Simulation summary

crystal  space group  theory  remark  result
Cu3AuSn  P213  r2SCAN  elastically unstable  ρ_calc 10.7 g/cm3
Ti2HfC3  #164  r2SCAN  -  K_0 253 GPa